Simulation summary

1. Cu2SSeSiTe2Zn in No. 8: TASK calculated lowest direct band-gap energy E_dir 0.990 eV